## gallium aluminum antimonide GaAlSb2 (P-4m2), vanadium incorporated on the Ga sublattice, an ordered alloy
r2SCAN+rVV10 results
distance from the V atom to its nearest neighbour, Sb (charge 0): 2.67 Å
displacement of the V atom from the lattice site (charge 0): 0.05 Å
distance from the V atom to its nearest neighbour, Sb (charge -1): 2.68 Å
displacement of the V atom from the lattice site (charge -1): 0.18 Å